Si on Zr's site next to Si on Zr's site in monoclinic ZrO2 in P21/c (charge -1, spin 1/2, about C1 symmetry, nucleus: Zr with 7 O at 2.03 to 2.31 Å, 5.79 Å from the atom with the most spin) was studied in DD-PBE0 on HSE06 geometries (remark: hardly checked against measurements for such a metal; this charge is never the stable one; much of the isotropic part may be the PAW potential's error; the isotropic part is numerically unsure by about 3 MHz; the orbital term is left out, and may be large; the isotropic part lacks core polarization), where its ⁹¹Zr Fermi contact term A_iso equals -8.66 MHz. Y on Hf's site next to interstitial H in HfZrO4 in Pc (polar orthorhombic phase, Hf and Zr in alternate (001) planes, charge -1, spin 1/2, about C1 symmetry, nucleus: Zr with 7 O at 2.10 to 2.30 Å and 1 H at 2.57 Å, with the most spin) was studied in r2SCAN on HSE06 geometries (remark: hardly checked against measurements for such a metal; this charge is never the stable one; much of the isotropic part may be the PAW potential's error; the isotropic part is numerically unsure by about 3 MHz; the orbital term is left out, and may be large; the isotropic part lacks core polarization; in a test radical the isotropic part was over 25% off the all-electron value), where its ⁹¹Zr Fermi contact term A_iso equals 19.9 MHz.